formula, space group, system, theory, result
tetragonal PrMgSn, "I4/mmm, #139", -, r2SCAN meta-GGA, theoretical density 5.63 g/cm³; energy above the lowest-energy combination of other phases -56 meV per atom; density of states at the Fermi level 0.42 per eV per atom
NH4Cu(HSeO3)2Cl, P212121, -, r2SCAN+U, calculated band gap E_g 2.4 eV
tetragonal ZrMo2Al4, "I4/mmm, #139", -, r2SCAN meta-GGA, total magnetic moment per atom 0.0 μ_B/atom
rhombohedral InSnTe2, "R-3m, #166", (21-34) facet, r2SCAN+rVV10, E_surf 0.4 J m-2